Calculated properties

Q: What does harmonic transition-state theory on optB88-vdW//rev-vdW-DF2 give for the surface reaction HCOOH_ads → HCO_ads + OH_ads on Mo(110) with an O precoverage of 10.7 × 10¹⁴ atoms/cm² (surface cell area 1.12 nm²) (remark: the same calculation in rev-vdW-DF2 missed its lab check on clean surfaces' barriers; the layer has a lower arrangement that the search missed; the barrier may be far too high, as the path may not begin at the reactant's lowest pose; counts from the reactant's rearranged layer; the top may be too high, as its layer is in a higher form than the reactant's; any barrier to entering the layer is left out)?
A: The log10 of the probability of reaction per impinging gas molecule at 300 °C, provided the layer does not block it is -2.3.

Q: What does harmonic transition-state theory on r²SCAN+rVV10//rev-vdW-DF2 give for the reaction Rh(acac)3* → Rh(CH3C(O)CHC(CH2)O)(acac)2* + H* on Rh(111) precovered with 5.1 H per nm² (1.57 nm² cell, acac: acetylacetonate) (remark: the same calculation in rev-vdW-DF2 missed its lab check on clean surfaces' barriers; any barrier to entering the layer is left out; the slab's lower magnetic state isn't used; may be too fast, as any rise to the separated fragments isn't counted)?
A: The log10 of the probability of reaction per impinging gas molecule at 300 °C, provided the layer does not block it is 0.0.

Q: What does harmonic transition-state theory on r²SCAN+rVV10//rev-vdW-DF2 give for AlH(CH3)2* dissociation to AlH(CH3)* and CH3* on the Al-terminated θ-CuAl2(001) surface at a precoverage of 6.8 CH3 nm⁻² (surface cell area 1.46 nm²) (remark: the same calculation in rev-vdW-DF2 missed its lab check on clean surfaces' barriers; the saddle has no imaginary mode on a rigid slab; the surface itself rearranges; the layer rearranges into a higher form than its reference, and a lower one may exist)?
A: The log10 of the probability of reaction per impinging gas molecule at 300 °C, provided the layer does not block it is -0.3.

Q: What does harmonic transition-state theory on RPBE//rev-vdW-DF2 give for dissociation of adsorbed O2 into 2 adsorbed O atoms on Ru(0001) at an O precoverage of 11.8 nm⁻² (surface cell area 1.02 nm²) (remark: any barrier to entering the layer is left out)?
A: The log10 of the probability of reaction per impinging gas molecule at 300 °C, provided the layer does not block it is -4.2.

Q: What does harmonic transition-state theory on r²SCAN+rVV10//rev-vdW-DF2 give for the dissociation of adsorbed AlH(CH3)2 into adsorbed AlH(CH3) and CH3 on mixed Al/Sc-terminated Al3Sc(111) precovered with 16.4 aluminum atoms per nm² (surface cell area 1.16 nm²) (remark: the same calculation in rev-vdW-DF2 missed its lab check on clean surfaces' barriers; the surface itself rearranges; counts from the reactant's rearranged layer)?
A: The log10 of the reactive uptake coefficient per gas-surface collision at T = 300 °C is 0.0.

Q: What does harmonic transition-state theory on rev-vdW-DF2 give for the reaction HCl* → Cl* + H* on Ir(111) precovered with 5.8 CO per nm² (1.03 nm² cell) (remark: this method missed its lab check on clean surfaces' barriers; any barrier to entering the layer is left out)?
A: The log10 of the probability of reaction per impinging gas molecule at 300 °C, provided the layer does not block it is -0.4.